Computed values

compound  symmetry  system  functional  calculated energy separation between the highest filled and lowest empty states [eV]
KCu3Se2  C2/m  Zn substituting for Cu (9-fold site), 1 in 18  r2SCAN+rVV10  0.000
In2GaP2Sb  #44  germanium dopant on a gallium site (GeGa), 1 in 5  LDA  0.000
Ruddlesden-Popper Sr2TiO4  I4/mmm  Ta substituting for Ti, 1 in 9  DD-r2SCANH  0.000
Ta3Nb3AsP5  #8  neutral phosphorus-on-tantalum antisite defect (PTa) (site 1 of 3), 36-atom cell  HSE06  0.000